Q: What does MACE-MPA-0 (machine-learned potential) give for HfNb3S8 in C2/m, #12 (remark: doubtful: it includes the strain energy of another functional's geometry)?
A: The formation energy is -1.10 eV per atom.